{"compound": "α-quartz SiO₂", "system": "(C_Si–Ge_Si) defect complex, net charge 0 e", "method": "r2SCAN", "Bader charge of one O atom 2.8 Å from the defect center [e]": -1.46, "Bader charge of one Si atom 3.2 Å from the defect center [e]": 3.26, "Bader charge of one Si atom 3.5 Å from the defect center [e]": 3.26, "Bader charge of one Si atom 3.6 Å from the defect center [e]": 3.26, "Bader charge of one Si atom 3.8 Å from the defect center [e]": 3.26, "Bader charge of one Si atom 3.9 Å from the defect center [e]": 3.25}
{"compound": "gaseous V(O)Me2⁻", "system": "triplet, anion of: dimethyloxovanadium", "method": "B2GP-PLYP-D3(BJ)//ωB97X-D3(BJ)", "remark": "the singlet is spin-contaminated, so the true gap is probably about twice this", "electronic energy difference (singlet minus triplet) [eV]": 0.35}
{"compound": "Hf2Pd", "space_group": "I4/mmm", "system": "r2SCAN structure", "method": "LAK", "vF (Fermi-surface average) [×10⁵ m/s]": 5.60}
{"compound": "RhSi", "space_group": "Pnma", "system": "point defect Hᵢ", "method": "LAK + defect scattering theory", "remark": "not checked against measurements; only the initial slope, as a whole at.% may add far less; may not be converged with the cell's size", "orientationally averaged specific residual resistivity (dilute limit) [μΩ cm per at.%]": 28.6}
{"compound": "gas-phase reaction TeH(OSiMe3) → Te + SiMe3(OH)", "method": "transition-state theory on ωB97M-V//PBE0-D3(BJ)", "remark": "not checked against measurements; the products need a change of spin", "log10 k_uni (s⁻¹) in the high-pressure limit at 200 °C": -6.2, "log10 k_uni (s⁻¹) in the high-pressure limit at 300 °C": -2.8, "log10 k_uni (s⁻¹) in the high-pressure limit at 400 °C": -0.4}
{"compound": "a single Cu adatom on Mo(110) under 1.5% of biaxial tension", "method": "r²SCAN+rVV10", "d_min(adatom–Mo) at the lowest-energy adsorption site [Å]": 2.50, "adsorption height at the most stable site, measured from the clean surface's topmost atom [Å]": 1.85, "Bader charge in the most favourable adsorption site [e]": -0.29, "abs(ms) of the adatom from Hirshfeld partitioning, lowest-energy adsorption site [Bohr magnetons]": 0.00}
{"compound": "a-InGaZnO₄ obtained at a quenching rate of 270 K ps⁻¹", "system": "O atom (bonded to 1 In, 1 Ga and 1 Zn at 1.83 to 2.10 Å), quenched structure 1, no defects", "method": "LAK on r²SCAN geometries", "remark": "such values missed their lab check; a learned potential made the glass; the sign means little, as η is near 1", "¹⁷O QCC (C_Q) [MHz]": -2.23}
{"compound": "Cu₂O(100) with 5.6 bridging OH per 100 Å² (model for the native oxide on copper)", "system": "reaction Ru(EtCp)2 → C14H17Ru* + H* (by C-H scission, and then H2O leaves to the gas, taking the surface's OH with it; Ru(EtCp)2 = bis(ethylcyclopentadienyl)ruthenium), in-plane cell area 1.43 nm², pressure of the gas 10 Pa", "method": "transition-state theory on r²SCAN+rVV10", "remark": "this method missed its lab check on sticking probabilities", "Arrhenius activation energy of the reaction from the adsorbed state at 250 °C [eV]": 1.49, "log10 A (s⁻¹), reaction from the adsorbed state, 250 °C": 13.5, "log10 of the forward rate constant from the adsorbed state (s⁻¹) at 250 °C": -0.9, "log10 of the backward rate constant (s⁻¹) at 250 °C": -0.4, "lg of the reactive collision probability at the surface at 250 °C": -8.8}
{"compound": "amorphous gallium-zinc oxide (1:2 Ga:Zn)", "system": "O atom (neighbours Ga at 1.86 Å (which has 4 O), Zn at 2.02 Å (4 O), Zn at 2.12 Å (4 O), Ga at 2.17 Å (4 O); 2.31 Å from the defect) at interstitial H (charge -1; as H on metal; nearest metals Ga at 1.6 Å, Zn at 1.8 Å, Zn at 2.8 Å, Ga at 2.9 Å and Ga at 2.9 Å)", "method": "LAK ΔSCF on r²SCAN geometries", "remark": "not checked against measurements; a learned potential made the glass; usually not the lowest form at this charge; without the cell's charged background, about 0.2 eV higher per unit of positive charge", "O 1s core-level binding energy shift relative to the O average in the defect-free film [eV]": -0.01}
{"compound": "tetragonal (P42/nmc) Hf0.5Zr0.5O2 with Sr on 9.38% of the cation sites and compensating vacancies on 4.69% of the O sites", "system": "stress-free, one quasi-random Zr15Hf14Sr3O61 cell", "method": "r²SCAN+rVV10", "remark": "this method missed its lab check; the tetragonal cell is distorted, and is tetragonal only on average; nearer to cubic than to tetragonal", "E − E_Pca2_1 [meV per formula unit]": -46.3}
{"compound": "amorphous In-Zn oxide (In:Zn = 1:1)", "system": "O atom (bonded to 1 In and 3 Zn at 1.93 to 2.13 Å), defect-free, quenched sample 2", "method": "HSE06 on r²SCAN geometries", "remark": "such values missed their lab check; a learned potential made the glass", "¹⁷O QCC (C_Q) [MHz]": -1.26}
{"compound": "gas-phase dissociative electron attachment e⁻ + MoCp2(OH) → MoCp(OH) + Cp⁻", "method": "ωB97M-V//ωB97X-D3(BJ)", "remark": "not checked against measurements", "Eth (thermochemical, 0 K) [eV]": 1.44}